| Compound | Space group | System | Method | Remark | Result |
|---|---|---|---|---|---|
| amorphous In-Ga-Zn oxide (In:Ga:Zn = 2:1:3) | - | Zn atom (bonded to 4 O at 1.89 to 2.04 Å), defect-free, quenched sample 6 | HSE06 on r2SCAN geometries | such values missed their lab check; a learned potential made the glass | ⁶⁷Zn NQCC (C_Q) -21.6 MHz |
| Ag in place of one Ti atom 1.3 Å below the Si-terminated C49-TiSi2(021) surface | - | axes a < c < b, Ag relaxes off the site | rev-vdW-DF2 | this method missed its lab check on pure metals; the real surface would probably be partly covered by its own adatoms | E_sub (Ag replacing Ti, solid Ag and Ti as references) 2.51 eV; E_seg (vs. equivalent site 4.5 Å deep, negative when this site is preferred) -1.61 eV |
| alpha-quartz SiO₂ | #154 | complex formed by S replacing O and an O self-interstitial (S_O–Oᵢ), charge +1, spin 1/2, about C1 symmetry, nucleus: Si with 3 O at 1.57 to 1.59 Å and 1 S at 2.17 Å, 2.17 Å from the atom with the most spin | DD-PBE0 on HSE06 geometries | the isotropic part lacks core polarization | ²⁹Si isotropic hyperfine coupling constant 18.8 MHz; ²⁹Si anisotropic HFCC A_aniso (A∥ = A_iso + 2A_aniso) 0.55 MHz |
| 4H-SiC | - | complex formed by Mg replacing Si and Mg replacing Si (Mg_Si–Mg_Si), both on k sites of Si, spin moment 2 μB in charge state -2 and 1 μB in charge state -3 | HISS | the spin is unsure; the pair isn't bound at some charges; such values missed their lab check | emission FWHM at 0 K for electron capture in charge state -2 0.47 eV; spectral width of the emission at T = 0 K (h⁺ capture, initial q = -3) 0.39 eV |
| Ga vacancy near the HfO₂/GaAs(110) interface | - | 5.0 Å into the GaAs from interface 2, the lower (110) face of GaAs against HfO2, at a site bonded to 4 As, Fermi level at the VBM of GaAs, against α-Ga | DFT (r2SCAN) | one site in one model; the defect moves or rebonds away from this site; not checked against measurements | formation energy for a defect charge of +3 3.97 eV; formation energy for a defect charge of +2 3.93 eV; formation energy for a defect charge of +1 3.36 eV; formation energy for a defect charge of 0 3.87 eV |
| Cu-doped Mo(110)/bilayer graphene coincidence interface | - | one solute in every 1.12 nm², 16:22 surface cells coincident, 6.2° twist, graphene lattice strained by -0.1% and -2.6% | rev-vdW-DF2 | the same calculation in r2SCAN missed its lab check; an idealized interface, with no sites tried inside the graphene | effect of solute on work of separation, per solute atom, Rice-Wang (positive = cohesion-enhancing, negative = embrittling), Mo-side fracture surface carrying the solute -0.01 eV |
| c-Si | - | complex formed by a Sb substitutional and a Te substitutional (Sb_Si–Te_Si), spin-polarized, total moment 0 μB at charge state +3 and 1 μB at charge state +2 | DD-r2SCAN | the pair isn't bound at some charges; such values missed their lab check | vertical luminescence energy for conduction-band electron capture, initial defect charge +3 0.98 eV; vertical photoionization energy for hole emission from charge state +3 0.17 eV |
| (001) slab of ZrO₂ in the monoclinic P21/c phase between shorted Ir(110) capacitor plates | - | 8 cation planes thick, clamped to the polar phase's lattice, twofold axis a along the polar phase's long axis, fcc Ir strained to fit the film, abrupt single-domain model, at the narrower of its two interfaces | r2SCAN+rVV10 | not checked against measurements | number of contacts per unit area between film O and electrode Ir atoms 7.5 per nm²; d_min(O_film–Ir_electrode) 1.99 Å; average O(film)–Ir(electrode) contact distance 2.06 Å; number of contacts per unit area between film Zr and electrode Ir atoms 17.5 per nm²; d_min(Zr_film–Ir_electrode) 2.88 Å; average Zr(film)–Ir(electrode) contact distance 3.22 Å |
| bare molybdenum (110) substrate | - | band of the bend of NH bonded to two Mo and N (the lower in wavenumber of 2 such; one mode per cell) at the reacting site after the step N2H4 → NHNH2* + H* (N2H4 dissociates at a bond to H), A_cell = 1.1 nm² | rev-vdW-DF2 | such values missed their lab check in r2SCAN+rVV10; the product may have lower forms | ω_harm 678 cm⁻¹ |
| near-interface Ga dangling bond with three N back-bonds at SiO₂ on both polar faces of Al₀.₂₅Ga₀.₇₅N | - | 0.6 Å into the Al0.25Ga0.75N from interface 1, the metal face, (0001), of Al0.25Ga0.75N against SiO2, total charge 0, reaction: Ga-H + H′2 → Ga-H′ + HH′ | r2SCAN+rVV10 | one path at one site in one model; more than one step, with one saddle converged; not checked against measurements | E_TS − [E(neutral passivated site) + E(H₂, gas)] 0.45 eV |
| cubic niobium carbide (NbC) | #225 | Bi diffusing by the vacancy mechanism, replacing niobium, with a niobium-site vacancy as its partner | optB86b-vdW on r2SCAN geometries | not checked against measurements; the host rearranges differently round the pair and the lone vacancy | solute–vacancy binding energy (positive = attractive) 0.38 eV |
| rutile GeO₂ | - | vanadium replacing Ge, charge 0, spin 1/2, about D2h symmetry, nucleus: O with 3 Ge at 1.88 to 1.91 Å, 3.34 Å from the atom with the most spin, mean of 4 alike | r2SCAN on HSE06 geometries | - | ¹⁷O quadrupolar coupling constant C_Q 7.85 MHz; ∫(ρ↑ − ρ↓) dV over the atom's Voronoi cell 0.001 electrons |
| surface reaction SiHCl₃_ad → SiCl₃_ad + H_ad on Si-terminated MoSi₂(112) (tetragonal phase) in the presence of 14.5 coadsorbed F per nm² | - | lateral cell area: 1.24 nm² | harmonic transition-state theory on r2SCAN+rVV10//rev-vdW-DF2 | the same calculation in rev-vdW-DF2 missed its lab check on clean surfaces' barriers; the layer has a lower arrangement that the search missed; the surface itself rearranges; the layer rearranges into a higher form than its reference, and a lower one may exist; may include a further rebuilding of the surface; may be too fast, as any rise to the separated fragments isn't counted | log10 of the reactive uptake coefficient at 300 °C, excluding site blocking by the layer -14.1 |
| amorphous In-Ga-Zn oxide (In:Ga:Zn = 5:1:6) | - | O atom (bonded to 1 In and 3 Zn at 1.89 to 2.12 Å), defect-free, quenched sample 7 | DFT (r2SCAN) | such values missed their lab check; a learned potential made the glass | C_Q (e²qQ/h) of ¹⁷O 3.18 MHz; asymmetry η_Q of the quadrupole coupling tensor 0.84 |
| surface reaction HCOOH(ads) → HCO(ads) + OH(ads) on CO-covered Rh(211) (9.4 CO per nm²) | - | lateral cell area: 1.07 nm² | harmonic transition-state theory on rev-vdW-DF2 | this method missed its lab check on clean surfaces' barriers | log10 k_f(200 °C) in s⁻¹ -5.5; log10 k_f(300 °C) in s⁻¹ -2.4; log10 k_f(400 °C) in s⁻¹ -0.2; base-10 logarithm of the per-site reverse rate constant in s⁻¹ at 300 °C and unit coverages 2.1; log10 of the reactive uptake coefficient at 300 °C, excluding site blocking by the layer -13.0 |
| bare Al(111) slab | - | surface Al atom (bonded to 8 Al, and to W of the adsorbate; 0.1 Å below the adsorbate-free surface's top heavy atom; one of 3 alike) beside the adsorbed product of the step W(CO)5* → W(CO)4* + CO* (earlier: W(CO)6 dissociates at its bond to CO), areal coverage of 0.91 per square nanometer | r2SCAN on r2SCAN+rVV10 geometries | the product may have lower forms | Q_Bader of Al (ground state) 0.42 e; final-state partial charge on Al from Bader analysis, including the charge of the core hole -1.39 e; difference between the highest and lowest initial-state Al 2p3/2 shifts of like atoms 0.30 eV |
| amorphous oxide of In and Ga in the atomic ratio 2:1 | - | In atom (bonded to 5 O at 2.04 to 2.23 Å), melt-quench model no. 8, without defects | HSE06 on r2SCAN geometries | such values missed their lab check, which had only other elements; a learned potential made the glass | ¹¹⁵In quadrupole coupling C_Q (eQV_zz/h) 315 MHz |
| alpha-Al₂O₃ | - | Mo replacing Al (Mo_Al), spin-polarized, total moment 2 μB at charge state +1 and 3 μB at charge state 0 | DFT (r2SCAN) | this method missed its lab check | (1+/0) CTL above the VBM 2.74 eV; (1+/0) CTL below the CBM 4.41 eV |
| InAlP2 (P-4m2) with Cd on 12.5% of the Al sites (1.4×10²¹ cm⁻³) | - | ordered alloy, periodic array of neutral dopants, at the undoped r2SCAN lattice, no spin-orbit coupling | LAK on r2SCAN geometries | not checked against measurements | energy of the VBM above the Fermi level for the undoped host at the same hole concentration, assuming rigid bands 0.282 eV; density of states at the Fermi energy for a rigid-band model of the pristine host with equal hole density 9.7e+21 per eV per cm³ |
| amorphous Al₂O₃ layer between (110)-oriented tungsten electrodes with an additional 6.2 oxygen atoms per square nanometre | - | added O atom (bonded to 1 Al at 1.82 Å and 3 W at 2.02 to 2.36 Å; 1.3 Å outside the electrode's outer plane) at interstitial O (1.3 Å outside the electrode's outer plane) in a stack | DFT (r2SCAN) | one small model of the interface; the stack has a lower, rebuilt form | topological (Bader) charge of O in the ground state -1.36 e |
| amorphous In2O3 | - | one H2 molecule, at one cell's lowest site, centred 2.22 Å from the nearest atom of the undisturbed glass, closest contact H to O 2.10 Å, at rest | r2SCAN+rVV10 | a learned potential made the glass; for the intact gas, which may also react with the glass | rigid-host harmonic ω_max of the guest 4130 cm⁻¹; 2nd highest harmonic vibrational wavenumber of the guest in the rigid glass 800 cm⁻¹; 3rd highest harmonic vibrational wavenumber of the guest in the rigid glass 750 cm⁻¹; 4th highest harmonic vibrational wavenumber of the guest in the rigid glass 620 cm⁻¹; 5th highest harmonic vibrational wavenumber of the guest in the rigid glass 530 cm⁻¹; 6th highest harmonic vibrational wavenumber of the guest in the rigid glass 350 cm⁻¹ |
| rearranged form of bare monoclinic ZrO2(001), after replacing 2.8 O per nm² by S | - | A = 1.07 nm² per surface cell | HSE06//r2SCAN+rVV10 | - | E_vac(modified) − E_vac(unmodified), each relative to the potential deep in the slab 0.52 eV |
| amorphous In-Ga-Zn oxide (In:Ga:Zn = 5:1:3) | - | O atom (bonded to 1 In, 1 Ga and 2 Zn; 3.17 Å from the defect) at an O vacancy holding one H (charge -1; as H on metal; the missing O was bonded to 2 In and 2 Zn; nearest metals Zn at 1.7 Å, Zn at 2.0 Å, In at 2.3 Å, In at 2.4 Å and Ga at 3.5 Å) | LAK on r2SCAN geometries | such values missed their lab check; a learned potential made the glass; it may ionize in a larger cell; metals trap two of the electrons, and in HSE06 such forms are almost never as stable as charge +1 | C_Q (e²qQ/h) of ¹⁷O -2.24 MHz |
| gaseous MgCl(OEt) | - | name: chloro(ethoxo)magnesium | binary-encounter-Bethe (BEB) theory on Hartree-Fock orbitals with an ωB97M-V threshold | this method missed its lab check | maximum total EI cross section 13.0 Å² |